Simulation summary

orthorhombic ZnSiN2, under biaxial strain of +0.5% in the (001) plane by r²SCAN → lowest optical phonon at the zone centre (negative if imaginary) 144.2 cm⁻¹, mean electronic relative permittivity 4.803, long-wavelength refractive index (mean over directions) 2.192; vs measured: ZnSiN2 (Pna21): refractive index 2.179 (film, at 676.4 nm, in the basal plane, TE min guided mode, assumed to be n_x)
ZnPt2ScSr [No. 119] by HSE → lowest optical phonon at the zone centre (negative if imaginary) 86.01 cm⁻¹
HfZr3P2 [I4mm] by GGA-PBEsol → lowest optical phonon at the zone centre (negative if imaginary) 99.76 cm⁻¹
CdHfSc4 [No. 123] by PET-OMat-S (machine-learned potential) → lowest optical phonon at the zone centre (negative if imaginary) 56.81 cm⁻¹
Al7P4As3 [No. 160] by GGA-PBEsol → lowest optical phonon at the zone centre (negative if imaginary) 45.35 cm⁻¹, mean electronic relative permittivity 8.793, long-wavelength refractive index (mean over directions) 2.965, birefringence (extraordinary less ordinary index) 0.000
TlNaSe2 [No. 160] by PET-OMat-S (machine-learned potential) → lowest optical phonon at the zone centre (negative if imaginary) 44.20 cm⁻¹
PbCdO3 [No. 148], with the lattice vectors of CdSnO3 by DFT-LDA → lowest optical phonon at the zone centre (negative if imaginary) 89.80 cm⁻¹
BNbO4 [I-4], on the lattice of BVO4 by GGA-PBEsol → lowest optical phonon at the zone centre (negative if imaginary) 84.64 cm⁻¹
SnY2Se4 [No. 12] by GGA-PBEsol → lowest optical phonon at the zone centre (negative if imaginary) 50.97 cm⁻¹
InYLiCa [No. 216] by HSE → lowest optical phonon at the zone centre (negative if imaginary) 113.6 cm⁻¹
CuK2Cl [No. 63] by DFT-LDA → lowest optical phonon at the zone centre (negative if imaginary) 23.29 cm⁻¹
ordered Mg0.5Cd0.5O [No. 160] by GGA-PBEsol → lowest optical phonon at the zone centre (negative if imaginary) 83.66 cm⁻¹
MgS [No. 160] by SG4 → lowest optical phonon at the zone centre (negative if imaginary) 71.10 cm⁻¹, mean electronic relative permittivity 4.144, long-wavelength refractive index (mean over directions) 2.036, birefringence (extraordinary less ordinary index) 0.020; vs measured: MgS (halite structure, Fm-3m): refractive index 2.27 (at 589 nm); MgS (rock-salt, Fm-3m): electronic permittivity 5.11
TaV2N3 [P4/mmm] by MACE-MPA-0 (machine-learned potential) → lowest optical phonon at the zone centre (negative if imaginary) -106.0 cm⁻¹
Ni4Ru3Co [No. 123] by MACE-MPA-0 (machine-learned potential) → lowest optical phonon at the zone centre (negative if imaginary) 76.29 cm⁻¹
stannite CdCu2SiTe4, under biaxial strain of +1% in the (110) plane by GGA-PBEsol → lowest optical phonon at the zone centre (negative if imaginary) 42.91 cm⁻¹
ordered Cd0.5Hg0.25Zn0.25Te [No. 156] by GGA-PBEsol → lowest optical phonon at the zone centre (negative if imaginary) 20.08 cm⁻¹, mean lattice thermal conductivity at 300 K 2.111 W/(m K), lattice thermal conductivity across the c axis at 300 K 2.299 W/(m K), lattice thermal conductivity along the c axis at 300 K 1.738 W/(m K), mean lattice thermal conductivity at 300 K with a single isotope of each element 2.134 W/(m K)
fergusonite LuNbO4 [C2/c], +2% biaxial strain in the (001) plane by PET-MAD-S 1.6 (machine-learned potential) → lowest optical phonon at the zone centre (negative if imaginary) 98.75 cm⁻¹
MgPt2Sn [I4/mmm] by DFT-LDA → lowest optical phonon at the zone centre (negative if imaginary) 80.91 cm⁻¹
chalcopyrite CdGeAs2 [No. 122], uniaxially strained by +3% along [110] by DFT-LDA → lowest optical phonon at the zone centre (negative if imaginary) 44.79 cm⁻¹
Zn2SnBe2S5 [No. 44] by PET-OMat-S+D3(BJ) (machine-learned potential) → lowest optical phonon at the zone centre (negative if imaginary) 30.19 cm⁻¹
KO [No. 12] by r²SCAN → lowest optical phonon at the zone centre (negative if imaginary) 52.30 cm⁻¹, mean electronic relative permittivity 2.442, long-wavelength refractive index (mean over directions) 1.563
ordered AlP0.625Sb0.375 [No. 6], +2.25% biaxial strain parallel to (010), zero out-of-plane strain by r²SCAN → lowest optical phonon at the zone centre (negative if imaginary) 53.09 cm⁻¹
HfPbSc2O6 [No. 146] by SevenNet-0 (machine-learned potential) → lowest optical phonon at the zone centre (negative if imaginary) 74.74 cm⁻¹